Simulation summary

Task: estimate the r²SCAN+rVV10 result for LaRh(010) on a cubic CdS(110) substrate.
Answer: minimum distance across the interface d_min 2.76 Å and interface dipole -2.22 eV

Task: estimate the r²SCAN+rVV10 with HSE06 band edges result for a NiAs(101̄0) contact on LiTa₃O₈(110) (remark: this method failed a lab check: a barrier's change between two metals on one substrate).
Answer: barrier height ΦBn 0.237 eV and barrier height ΦBp 4.67 eV

Task: estimate the r²SCAN+rVV10 result for HfPdSn(100) on a Cu₂CdSnTe₄(001) substrate.
Answer: work per unit area to separate the interface into two free surfaces 2.05 J/m2, minimum distance across the interface d_min 2.66 Å and interface dipole -0.418 eV

Task: estimate the r²SCAN+rVV10 with HSE06 band edges result for CaIn₂P₂(0001) on top of hexagonal MoTe₂(0001).
Answer: valence band offset of CaIn₂P₂ with respect to MoTe₂ 0.669 eV and conduction band offset of CaIn₂P₂ with respect to MoTe₂ 0.602 eV

Task: estimate the r²SCAN+rVV10 result for P63/mmc MgMoN2(0001) on P6322 BaAl2O4(0001).
Answer: work per unit area to separate the interface into two free surfaces 3.23 J/m2, minimum distance across the interface d_min 2.06 Å and interface dipole 0.879 eV

Task: estimate the r²SCAN+rVV10 result for SrFI on MoSTe.
Answer: interfacial binding energy (Eb) 12.1 meV/Å², interface spacing 3.97 Å and interface dipole -0.0514 eV

Task: estimate the r²SCAN+rVV10 result for P31c Ge3N4(10-10) on Fm-3m NaCl(100).
Answer: work per unit area to separate the interface into two free surfaces 0.807 J/m2, minimum distance across the interface d_min 2.20 Å and interface dipole 0.642 eV

Task: estimate the r²SCAN+rVV10 result for NbP(103) on a ScBO₃(101̄4) substrate (remark: this method failed a lab check: work of separation).
Answer: work per unit area to separate the interface into two free surfaces 0.790 J/m2

Task: estimate the r²SCAN+rVV10 result for Pm-3m NiAl(110) on P-3m1 ZrSe2(0001) (remark: this method failed a lab check: work of separation).
Answer: work per unit area to separate the interface into two free surfaces 0.476 J/m2

Q: What does r²SCAN+rVV10 with HSE06 band edges give for Pm-3m NdHg(110) on Ima2 Ca2Ga2O5(010) (remark: this method failed a lab check: a barrier's change between two metals on one substrate; 4f levels left out)?
A: The barrier height ΦBn is 0.343 eV and the barrier height ΦBp is 3.66 eV.

Q: What does r²SCAN+rVV10 give for Fm-3m MgS(100) on Cmc21 Ag5SbS4(010)?
A: The work per unit area to separate the interface into two free surfaces is 0.410 J/m2, the minimum distance across the interface d_min is 2.52 Å and the interface dipole is -0.511 eV.

Task: estimate the HSE06 with r²SCAN's spin-orbit shift result for WSi₂N₄/PbFI bilayer.
Answer: computed Eg(PbFI) 2.77 eV and computed Eg(WSi₂N₄) 2.73 eV

Task: estimate the r²SCAN+rVV10 result for ThOTe(001) on an YNiSb(100) substrate.
Answer: work per unit area to separate the interface into two free surfaces 1.02 J/m2, minimum distance across the interface d_min 2.53 Å and interface dipole 0.928 eV

Q: What does HSE06 with spin–orbit coupling give for the Ge₀.₄₀₆₂₅Si₀.₅₉₃₇₅/Ge₀.₆₈₇₅Si₀.₃₁₂₅ interface, pseudomorphic on Si(001)?
A: The conduction band offset of Ge0.6875Si0.3125 with respect to Ge0.40625Si0.59375 is 0.110 eV, the valence band offset of Ge0.40625Si0.59375 with respect to Ge0.6875Si0.3125 is -0.291 eV, the computed Eg(Si₀.₅₉₃₇₅Ge₀.₄₀₆₂₅) is 0.831 eV and the computed Eg(Si₀.₃₁₂₅Ge₀.₆₈₇₅) is 0.651 eV.

Task: estimate the DFT (r2SCAN) result for rhombohedral NiB₄ [R3̄m].
Answer: driving force (−ΔE) for reaction with solid copper 0.00 eV per Cu atom and first-stage gravimetric Cu uptake capacity 0.0 %

Task: estimate the DFT (r2SCAN) result for NbC on SiGe(001).
Answer: interface energy E_int 0.910 J/m2

Q: What does HSE06 with spin–orbit coupling give for the GaAs/Al₀.₂₅Ga₀.₇₅As₀.₂₅P₀.₇₅ interface, pseudomorphic on GaAs(001)?
A: The conduction band offset of Al₀.₂₅Ga₀.₇₅As₀.₂₅P₀.₇₅ with respect to GaAs is 0.0795 eV, the valence band offset of GaAs with respect to Al₀.₂₅Ga₀.₇₅As₀.₂₅P₀.₇₅ is 0.352 eV, the computed Eg(GaAs) is 1.30 eV and the computed Eg(Al₀.₂₅Ga₀.₇₅As₀.₂₅P₀.₇₅) is 1.74 eV.

Q: What does DFT (r2SCAN) give for Sc₃Ti on HfO₂ (remark: a learned potential made the glass)?
A: The vacuum work function of the separated metal slab is 3.13 eV and the unrelaxed work of separation is 4.24 J/m2.

Task: estimate the r²SCAN+rVV10 with HSE06 band edges result for AgInTe₂(001) on top of TaON(111̄).
Answer: valence band offset of AgInTe₂ with respect to TaON 2.00 eV and conduction band offset of AgInTe₂ with respect to TaON -0.285 eV

Q: What does r²SCAN+rVV10 give for Al(110) on a Ti₂Se(100) substrate?
A: The work per unit area to separate the interface into two free surfaces is 2.54 J/m2, the minimum distance across the interface d_min is 2.53 Å and the work function of Al minus that of Ti₂Se is 0.368 eV.

Q: What does r²SCAN+rVV10 with HSE06 band edges give for the IrO₂(110)/1L-WSSe (Se side down) contact (remark: this method failed a lab check: a barrier's change between two contacts, against spectra)?
A: The barrier height ΦBn is 1.86 eV and the barrier height ΦBp is 0.0652 eV.

Q: What does HSE06 with r²SCAN's spin-orbit shift give for LaOBr/phosphorene bilayer?
A: The computed Eg(phosphorene) is 1.55 eV and the computed Eg(LaOBr) is 5.54 eV.

Q: What does r²SCAN+rVV10 with HSE06 band edges give for a NbRu(101) contact on PbF₄(001) (remark: this method failed a lab check: a barrier's change between two metals on one substrate)?
A: The barrier height ΦBn is -0.0513 eV and the barrier height ΦBp is 3.81 eV.

Task: estimate the r²SCAN+rVV10 with HSE06 band edges result for an In(101) contact on hexagonal Si₃N₄(101̄0) (remark: this method failed a lab check: a barrier's change between two metals on one substrate).
Answer: barrier height ΦBn 3.54 eV and barrier height ΦBp 2.25 eV